Crystal & Case & Theory & Remark & Initial-state O 1s core-level binding energy shift relative to the O average in the defect-free film [eV] & O 1s binding energy shift without final-state effects, relative to the same atom in the absence of the defect [eV] \\
\hline
InGaZnO4 in a low-density amorphous state at 5.53 g/cm³ & O atom (bonded to 3 In and 1 Zn; 2.64 Å from the defect) at an O vacancy (charge 0; the missing O was bonded to 1 In, 1 Ga and 1 Zn; nearest metals Ga at 1.5 Å, Zn at 1.7 Å, In at 2.1 Å, Ga at 2.8 Å and Ga at 3.3 Å) & r2SCAN & not checked against measurements; a learned potential made the glass; with the core hole its sign may differ & 0.30 & 0.26 \\